Simulation summary

[DFT (r2SCAN)] Si at the Σ11 (113)[1-10] symmetric tilt grain boundary in fcc Rh, substituting on the most open Rh site, one solute atom per 0.84 nm² (remark: this method missed its lab check): segregation energy from a substitutional site in bulk Rh (negative if bound) = 0.15 eV